{"compound": "CdFeF₅", "space_group": "C2/c, monoclinic", "method": "DFT (r2SCAN)", "largest atom-resolved magnetic moment [μB]": 3.98, "μ0M [T]": 0.00, "min(E_non-FM) − EFM [meV per magnetic atom]": -55}
{"compound": "CsNbMo₂S₆", "space_group": "P-62m, hexagonal", "method": "r2SCAN+rVV10", "calculated bandgap energy [eV]": 1.32}